DFT results

WAu5 (space group P-62m), (0001) biaxial strain, ε = +1.2%; r2SCAN; near-Fermi-level density of states (DOS, window half-width ≈ 0.2 eV): 0.543 states/eV per atom; ΔE vs. the undeformed cell: 3.940 meV/atom; average in-plane stress (tensile positive): 3.110 GPa